Task: estimate the HSE06 result for TiSrLi$_{2}$O$_{4}$ (I$\bar{4}$2m, no. 121).
Answer: CBM effective mass 2.44 m₀